compound, symmetry, case, functional, remark, result
Ir1 Ni3 Sc2, R-3m, "neutral Ir vacancy (V_Ir), 24-atom cell, chemical potentials of the pure elements", r²SCAN+rVV10, -, formation enthalpy 3.39 eV
Sn2 Sr1 Te3(010) slab, C2/m, 20.5 Å slab, HSE06, -, computed lowest direct band-gap energy E_dir 0.441 eV
Mg1 Pd6 Sc1, P4/mmm, "neutral Pd vacancy (V_Pd) (next to 8 Pd and 4 Sc), 32-atom cell, chemical potentials of the pure elements", SevenNet-0 (machine-learned potential), -, formation enthalpy 1.64 eV
Ge2 Nb1 Ni1(101) slab, P4/nmm, 10.1 Å slab, HSE06, -, total magnetic moment per atom 0.19 μ_B/atom
TaNb3Se8, R3m, -, r²SCAN+D3(BJ), -, cell volume per atom 22.1 A^3/atom
Ag1 Co2 Cu1, R-3m, -, PET-OMat-S (machine-learned potential), without LO-TO splitting, highest optical phonon frequency at Γ 251 cm^-1
Ba3 Pt1 Sr1, R-3m, "Eu on the Sr site (Eu_Sr), site fraction 1/7", r2SCAN, -, electronic DOS in a window of about ±0.4 eV centered on the Fermi energy 0.776 states/eV per atom; spin polarization near the Fermi level 6.95 %; cell spin magnetic moment 7.733 μ_B
In3 Sc1 Zr2, Cmmm, -, PBEsol, -, cell volume per atom 21.3 A^3/atom